DFT results

## Sc2Nb3Ge3 in Amm2, As substituting for Ge (site 2 of 4), 1 in 12
r²SCAN results
density of states within about 0.4 eV of the Fermi level: 0.498 states/eV per atom

## TaNbSi2P2 in P4mm, S substituting for P (next to 4 Nb, 4 P and 1 Ta), 1 in 16
r²SCAN results
substitution energy: -0.2 eV

## Pt2Se3S in #12
rev-vdW-DF2 results
density: 9.121 g/cm³
mean distance to the nearest neighbour: 2.478 Å
lattice constant a: 11.86 Å
lattice constant b: 3.734 Å
lattice constant c: 11.86 Å
β of the conventional cell: 114.0 °

## (101)-oriented Sc5Ru4Au surface in #123, 9.4-Å-thick slab
HSE results
work function: 3.4 eV

## HfTa2Nb2C5 in #12
r2SCAN+SOC results
remark: doubtful: it includes the strain energy of another functional's geometry
energy of formation: -0.8 eV per atom

## Hf3ZrC3N in #8
MS0 results
density of states within about 0.4 eV of the Fermi level: 0.153 states/eV per atom

## Nb3WMo2 in Cmmm, (100) surface, 9.0 Å film
r2SCAN+SOC results
density of states within about 0.2 eV of the Fermi level: 0.840 states/eV per atom

## Mg3Zr in #123
GGA-PBEsol results
density of states within about 0.4 eV of the Fermi level: 0.594 states/eV per atom